| formula | symmetry | functional | result |
|---|---|---|---|
| rhombohedral La3Pt2 | #148 | DFT (r2SCAN) | electrons per atom (filled shells, La 5d) 2.1; band centre from the Fermi level (filled shells, La 5d) -2.19 eV; electrons per atom (filled shells, La 4f) 0.2; band centre from the Fermi level (filled shells, La 4f) -2.23 eV; electrons per atom (filled shells, Pt 5d) 8.9; band centre from the Fermi level (filled shells, Pt 5d) -3.55 eV |
| tetragonal Ag12GaSn3 | #123 | DFT (r2SCAN) | mean Bader basin volume (Ag) 18.0 Å³; mean Bader basin volume (Ga) 15.9 Å³; mean Bader basin volume (Sn) 20.6 Å³ |
| monoclinic CuAg5Ga4 | #12 | DFT (r2SCAN) | interband ε2 (3 eV) 7.0; interband ε2 (5 eV) 4.3 |
| orthorhombic TlBa3I2 | #71 | r2SCAN+rVV10 | electrons per atom (filled shells, I 5p) 5.7; band centre from the Fermi level (filled shells, I 5p) -5.04 eV |